{"compound": "cubic copper nitride", "system": "Cr_{Cu} defect, 8.33% Cr", "method": "HSEsol", "remark": "doubtful: differences from other cells or methods may come from unequal k-meshes, smearings or other settings", "maximum local spin moment [Bohr magnetons]": 3.979}
{"compound": "cubic Cu₂ZnO₄", "space_group": "Fd-3m", "method": "HSE06", "maximum local spin moment [Bohr magnetons]": 1.005}
{"compound": "monoclinic LiCrGe₂O₆(001) slab", "space_group": "C2/c", "system": "10.2 Å film", "method": "HSE06", "maximum local spin moment [Bohr magnetons]": 2.536}
{"compound": "trigonal ScIn₂AlN₄", "space_group": "P3m1", "system": "neutral V_{Al} defect, 32-atom cell", "method": "r2SCAN", "remark": "doubtful", "maximum local spin moment [Bohr magnetons]": 0.530}